DFT results

- CsLaZnSe3 (space group Cmcm): HSE06 calculated E_g^dir 3.07 eV, calculated SOC-corrected band gap 2.98 eV
- Ba3As2P4O16 (space group C2/c): HSE06 calculated E_g^dir 6.17 eV, calculated SOC-corrected band gap 6.16 eV
- Cs3AcNb2O8 (space group P-3m1): HSE06 calculated E_g^dir 6.04 eV, calculated SOC-corrected band gap 5.99 eV, calculated minimum direct band gap with spin-orbit coupling 6.00 eV
- LiV2O5 (space group Pmn21): HSE06 calculated E_g^dir 2.70 eV
- SrMg2Ti2O7 (space group Imm2): HSE06 calculated E_g^dir 4.57 eV, calculated SOC-corrected band gap 3.77 eV
- Nd(HSeO3)(SeO3)·2H2O (space group P212121): HSE06 (remark: 4f levels left out) calculated E_g^dir 6.11 eV
- K2BeTe2 (space group Ibam): HSE06 calculated E_g^dir 3.42 eV, calculated SOC-corrected band gap 3.12 eV, calculated minimum direct band gap with spin-orbit coupling 3.33 eV
- KGa(CO3)2 (space group R-3): HSE06 calculated E_g^dir 6.66 eV, calculated SOC-corrected band gap 5.91 eV
- Ca6Si2O (space group Fm-3m): HSE06 calculated E_g^dir 0.80 eV, calculated SOC-corrected band gap 0.73 eV
- C4H14CdCl2N2O5S (space group P21): HSE06 calculated E_g^dir 5.93 eV, calculated SOC-corrected band gap 5.93 eV
- Cs3FeS3 (space group Cmce): HSE06 calculated E_g^dir 2.82 eV
- BaAg2ZrS4 (space group I222): HSE06 calculated E_g^dir 1.87 eV, calculated SOC-corrected band gap 1.59 eV